heavily nitrogen-doped 3C-SiC (F-43m, doping concentration 1.5×10²¹ cm⁻³, 3.12% Si-site substitution), neutral dopants in a periodic supercell, lattice constants fixed at the undoped r2SCAN values, 3m site symmetry, without SOC / LAK on r2SCAN geometries (remark: not checked against measurements; the valence band edge is ill-defined) / calculated mean energy of the majority-spin N p level in the gap (above the valence band edge): 1.12 eV / calculated bottom of the majority-spin N p level in the gap (above the valence band edge): 0.93 eV / calculated top of the majority-spin N p level in the gap (above the valence band edge): 1.25 eV / occupation of the majority-spin N-p level between the VBM and CBM: 100 % / share on N of the majority-spin N p level in the gap: 36 %